Computed values

r²SCAN+rVV10 predicts that La6Sb2As3Te (space group C2/m) has a band centre from the Fermi level (filled shells, Sb 5p) of -1.98 eV, an electrons per atom (filled shells, As 4s) of 1.5, a band centre from the Fermi level (filled shells, As 4s) of -10.35 eV, an electrons per atom (filled shells, As 4p) of 3.8, a band centre from the Fermi level (filled shells, As 4p) of -2.37 eV and an electrons per atom (filled shells, Te 5s) of 1.6. r²SCAN+rVV10 predicts that RbNiNpSe3 (space group No. 11) has a band centre from the Fermi level (filled shells, Np 5f) of -0.75 eV, an electrons per atom (filled shells, Se 4p) of 4.7 and a band centre from the Fermi level (filled shells, Se 4p) of -2.86 eV. r²SCAN+rVV10 predicts that Ta2NiTeSe4 (space group No. 63) has a band centre from the Fermi level (filled shells, Te 5p) of -3.71 eV, an electrons per atom (filled shells, Se 4p) of 4.4 and a band centre from the Fermi level (filled shells, Se 4p) of -3.53 eV. r2SCAN gives La2Ni4AsP3 (space group No. 115) a band centre from the Fermi level (filled shells, As 4s) of -11.67 eV, an electrons per atom (filled shells, As 4p) of 3.5, a band centre from the Fermi level (filled shells, As 4p) of -4.46 eV, an electrons per atom (filled shells, P 3p) of 3.7 and a band centre from the Fermi level (filled shells, P 3p) of -4.18 eV. r²SCAN+rVV10 gives Rb3Sc2HfTe6 (space group C2/m) a band centre from the Fermi level (filled shells, Te 5s) of -11.86 eV, an electrons per atom (filled shells, Te 5p) of 4.8 and a band centre from the Fermi level (filled shells, Te 5p) of -3.49 eV. r²SCAN+rVV10 gives Ag2HgGeTe2Se2 (space group No. 42) a band centre from the Fermi level (filled shells, Se 4p) of -3.25 eV. r2SCAN gives Zr2As2TeSe (space group No. 44) a band centre from the Fermi level (filled shells, Te 5s) of -11.21 eV, an electrons per atom (filled shells, Te 5p) of 4.2, a band centre from the Fermi level (filled shells, Te 5p) of -2.87 eV, an electrons per atom (filled shells, Se 4p) of 4.5 and a band centre from the Fermi level (filled shells, Se 4p) of -2.80 eV. r2SCAN predicts that Sc2CBi (space group R-3m) has a band centre from the Fermi level (filled shells, Bi 6p) of -3.20 eV. r2SCAN gives Ni2GaSe3 (space group No. 9) a band centre from the Fermi level (filled shells, Se 4p) of -4.12 eV. r2SCAN gives LaMnCoC2 (space group No. 119) a band centre from the Fermi level (filled shells, Co 3d) of -2.51 eV, an electrons per atom (filled shells, C 2p) of 3.3 and a band centre from the Fermi level (filled shells, C 2p) of -4.20 eV. r²SCAN+rVV10 predicts that TiSbTe4 (space group No. 12) has a band centre from the Fermi level (filled shells, Te 5s) of -10.93 eV, an electrons per atom (filled shells, Te 5p) of 4.3 and a band centre from the Fermi level (filled shells, Te 5p) of -2.48 eV. r2SCAN predicts that Y2Cr4Ga3C3 (space group No. 15) has a band centre from the Fermi level (filled shells, Ga 4p) of -3.21 eV, an electrons per atom (filled shells, C 2p) of 3.2 and a band centre from the Fermi level (filled shells, C 2p) of -3.79 eV. r²SCAN+rVV10 gives SnTe (space group No. 63) a band centre from the Fermi level (filled shells, Te 5p) of -2.86 eV. r²SCAN+U predicts that K2Pu2Cl7 (space group No. 65) has a band centre from the Fermi level (filled shells, Cl 3p) of -5.09 eV. r²SCAN+rVV10 predicts that AgSn3Se4 (space group Cmmm) has a band centre from the Fermi level (filled shells, Se 4p) of -3.37 eV. r2SCAN predicts that Ti4Ta2C3As3 (space group C2/c) has a band centre from the Fermi level (filled shells, As 4s) of -11.41 eV, an electrons per atom (filled shells, As 4p) of 3.7 and a band centre from the Fermi level (filled shells, As 4p) of -3.50 eV.